First-principles data

Within PBEsol, Ag2MnAlS4 [C2] is found to have a magnetic moment per atom of 0.5 Bohr magnetons per atom.

Within r2SCAN, triclinic MgGa [P$\bar{1}$] is found to have a cell length a of 5.481 Å, a length of lattice vector b of 7.911 Å and a c-axis lattice parameter of 7.946 Å.

Within HSE06, the (100) surface plane of tetragonal KNaCdSnS$_4$ [I$\bar{4}$] (slab thickness = 10.5 Å) is found to have a theoretical smallest valence-to-conduction band gap at the same k-point of 2.963 eV.

Sn$_\text{Au}$ in tetragonal Nb$_3$Au$_2$ [I4/mmm] (substitution level 1/10) was studied in PET-MAD-S 1.6 (machine-learned potential), where its energy of substitution equals 0.5 eV.

The (010) surface of BaCuBiSe3 [P21/m] (6.2 Å film) was studied in HSE06, where its theoretical VBM–CBM gap equals 1.5 eV.

Within PBEsol, the (10-11) surface of Rh2AgSn4 [R-3m] (10.9 Å film) is found to have a WF of 4.4 eV.

The (110) surface of CaMgY2 [P4/mmm] (10.6 Å film) was studied in HSE12s, where its density of states within about 0.2 eV of the Fermi energy equals 0.942 states/eV per atom.

Na$_\text{Ta}$ in rhombohedral Ba$_2$LaTaO$_6$ [R$\bar{3}$] (substitution level 1/4) was studied in PBEsol (remark: doubtful), where its energy of substitution equals 13.3 eV.

Within PBEsol, a (111)-oriented film of DyAl$_3$ (≈7 Å thick, Dy → Li substitution at the outermost Dy sites) is found to have a density of states within about 0.2 eV of the Fermi energy of 0.885 states/eV per atom and a highest spin magnetic moment among all atomic sites of 4.709 Bohr magnetons.

The (110) surface of RhNi4Al5 [P4/mmm] (6.1 Å film) was studied in PBEsol, where its WF equals 4.8 eV.

Neutral V$_\text{Si}$ (site 1 of 7) in rhombohedral GeSi$_{15}$ [R3] (32 atoms per supercell) was studied in GFN1-xTB (tight binding), where its density of states within about 0.4 eV of the Fermi energy equals 0.360 states/eV per atom.

Within r2SCAN, neutral V$_\text{Al}$ (next to 6 Al, 3 Co and 3 Ni) in trigonal Co$_2$NiAl$_3$ [P3m1] (54 atoms per supercell) is found to have a density of states within about 0.4 eV of the Fermi energy of 0.588 states/eV per atom, a spin polarization around the Fermi energy of -42.63 %, a total magnetic moment per cell of 28.69 Bohr magnetons and a highest spin magnetic moment among all atomic sites of 1.952 Bohr magnetons.

Within HSE12, a nanosheet of trigonal Hf$_2$SnSe$_6$ [P$\bar{3}$1m] (1 ML) is found to have a theoretical VBM–CBM gap of 1.1 eV.

triclinic Ga$_6$P$_2$AsSb$_3$ [P1] was studied in HSE06, where its theoretical largest gap near E$_F$ equals 0.680 eV and its theoretical E$_{gap}$ (HOMO-LUMO) equals 0.680 eV.

Sc$_\text{Ta}$ (next to 4 Nb and 4 Ta) in tetragonal Ta$_3$Nb$_2$ [I4/mmm] (substitution level 1/15) was studied in MS-PBEl, where its density of states within about 0.4 eV of the Fermi energy equals 1.341 states/eV per atom.

orthorhombic Be$_2$MgZn$_5$S$_8$ [Amm2] was studied in PBEsol (remark: doubtful: it relaxed to a cell whose proportions differ from the given one's by over 8%), where its V/N equals 18 Å3/atom.

Within HSE06+D3(BJ), S substituting for I in Zr2IBr5 [Amm2] (1 in 4) is found to have a theoretical E$_{gap}$ (HOMO-LUMO) of 0.000 eV.

The (0001) surface plane of rhombohedral Ta$_2$Nb$_5$ [R$\bar{3}$m] (slab thickness = 19.9 Å) was studied in r2SCAN+SOC, where its theoretical VBM–CBM gap equals 0.0 eV.

Within HSE06, the (11$\bar{2}$0) surface plane of rhombohedral AgInSeTe [R3m] (slab thickness = 8.9 Å) (remark: doubtful: it includes the strain energy of another functional's geometry) is found to have a specific surface energy of 0.1 J/m².

Within EAM (force field), the (110) surface plane of tetragonal Pt$_5$Au$_4$ [I4/mmm] (slab thickness = 12.0 Å) is found to have a specific surface energy of 0.5 J/m².

A (100)-oriented film of Ta$_7$Mo (film thickness ~9 Å, {110}-oriented with respect to the parent cubic axes, W in place of the outermost Mo) was studied in SG4, where its density of states within about 0.2 eV of the Fermi energy equals 1.143 states/eV per atom.

A neutral Ga vacancy in SrGa2Al6 [P4/mmm] (36-atom cell, from the pure elements) was studied in rMS-RPBEl (remark: doubtful: it includes the strain energy of another functional's geometry), where its ΔE$_f$ equals 0.7 eV.

Within r2SCAN+rVV10, a neutral Se-on-Te antisite (site 2 of 3) in Cd6S2SeTe3 [P3m1] (36-atom cell, from the pure elements) is found to have a ΔE$_f$ of -0.5 eV.

Within LDA, neutral V$_\text{Zr}$ (next to 4 C and 2 N) in orthorhombic ZrNbCN [Pmm2] (32 atoms per supercell) is found to have a density of states within about 0.4 eV of the Fermi energy of 0.315 states/eV per atom.

tetragonal Zr$_6$Ru$_2$LiZn$_3$ [I4mm] was studied in PBEsol, where its longitudinal wave speed c$_L$ in a polycrystal equals 5.065 km s⁻¹, its v$_t$ (polycrystal) equals 2.599 km s⁻¹ and its Debye temperature Θ$_D$ from the average sound velocity equals 333.9 K.

Within OFR2, six-layer hexagonal barium ruthenium trioxide is found to have a density of states within about 0.4 eV of the Fermi energy of 0.664 states/eV per atom.

Within HISS, Cu2CdSnS2Se2 [Fmm2] is found to have a theoretical E$_{gap}$ (HOMO-LUMO) of 1.488 eV.

The (110) surface of RuFeRhGa [F-43m] (8.4 Å film) was studied in HSE06, where its density of states within about 0.2 eV of the Fermi energy equals 0.332 states/eV per atom, its spin polarization around the Fermi energy equals 2.42 % and its highest spin magnetic moment among all atomic sites equals 3.589 Bohr magnetons.

Ni$_\text{Al}$ in cubic aluminium nitride (AlN) [F$\bar{4}$3m] (substitution level 1/27) was studied in TM, where its total magnetic moment per cell equals 3.003 Bohr magnetons and its highest spin magnetic moment among all atomic sites equals 1.711 Bohr magnetons.

Within HSE06, LiLuS2 [R-3m] is found to have a theoretical largest gap near E$_F$ of 2.983 eV and a theoretical E$_{gap}$ (HOMO-LUMO) of 2.983 eV.

Within r2SCAN, neutral V$_\text{Cd}$ (site 4 of 5) in monoclinic Cd$_5$ZnTe$_6$ [Pm] (relative to the pure elements, supercell of 24 atoms) is found to have a ΔE$_f$ of 2.9 eV.

Within r2SCAN, Ga$_\text{Zn}$ in tetragonal Rb$_2$MgZnF$_6$ [P4/mmm] (substitution level 1/4) is found to have a cell length a of 5.807 Å, a c-axis lattice parameter of 4.100 Å, an average distance from the impurity site to the 6 nearest atoms of 2.132 Å and a ΔV$_{atom}$/V$_{atom}$ of 1.719 %.